Crystal; Symmetry; Method; Theoretical minimum direct energy gap [eV]
potassium platinum bromide K₂PtBr₄; P4/mmm; WC; 1.441